r2SCAN+D3(BJ) predicts that Cs2Rb2OAt2 in I4/mmm (remark: without LO-TO splitting) has a highest zone-center phonon of 246 cm-1.